Simulation summary

A surface Rh atom (bonded to 9 Rh, and to Ga of the adsorbate; level with the adsorbate-free surface's top heavy atom) beside intact adsorbed GaCl3 on bare Rh(111) (coverage 1.01 per nm²) was studied in PBEsol ΔSCF on r2SCAN+rVV10 geometries (remark: its lab check passed, but had no case like this; at best metastable, as a reacted form is lower), where its E$_{B}$(Rh 3d5/2) (E$_{F}$ = 0, calibrated to one experimental line) equals 306.94 eV and its Rh 3d5/2 core-level shift with respect to the substrate line equals -0.28 eV.